Computed values

a mean-field microkinetic model on r2SCAN+rVV10//rev-vdW-DF2 (worse than guessing on published processes) gives thermal atomic layer deposition of MoSi₂ on the Si-terminated (101̄1) surface of hexagonal MoSi₂ using sequential MoI₄, Si₂Cl₆ and H₂ pulses (doses: 10 Pa for 2 s then 100 Pa for 10 s then 100 Pa for 10 s, with 5 s purges) (remark: this model missed its lab check; growth from the precursor alone may be false; saturation is unsure, as dense layers rebuild the surface; unlimited, CVD-like growth from an endless supply of gas, off the film's composition, with solid MoI2 favoured) a net growth per cycle of molybdenum at a deposition temperature of 200 °C of 0.27 atoms/nm², a net growth per cycle of silicon at a deposition temperature of 200 °C of 0.00 atoms/nm², a net growth per cycle of molybdenum at a deposition temperature of 300 °C of 20 atoms/nm², a net growth per cycle of silicon at a deposition temperature of 300 °C of 0.00 atoms/nm², a net growth per cycle of molybdenum at a deposition temperature of 400 °C of 480 atoms/nm² and a net growth per cycle of silicon at a deposition temperature of 400 °C of 0.14 atoms/nm².